Computed values

Crystal & Symmetry & Functional & Result \\
\hline
monoclinic BeMgN4Si2 & Pc & r2SCAN+rVV10 & density 3.20 g/cm³; energy above competing phases 43 meV/atom; cohesive energy 5.71 eV/atom \\
monoclinic Cr5S8 & C2/m & r2SCAN meta-GGA & theoretical band gap 0.00 eV \\